Computed values

Formula, Space group, System, Method, Remark, Result
ScCo₃B₂, P6/mmm, "uniaxial ε_[112̄0] = +3%, ε_⊥ = 0", MACE-MPA-0 (machine-learned potential), without LO-TO splitting, ω_max(Γ) 672 cm-1
Cu₂HgSnSe₃Te, Cm, (010) in-plane biaxial strain of -0.5%, PET-OMAD-S (machine-learned potential), -, volume 25 Å³ per atom